Computed values

With optB88-vdW, we obtain for a sheet of WReS4 in Cm (2 layers) a cleavage energy E_cl of 0.49 J/m².

With rev-vdW-DF2, we obtain for a sheet of C in R-3m (1 layer) a cleavage energy E_cl of 0.33 J/m².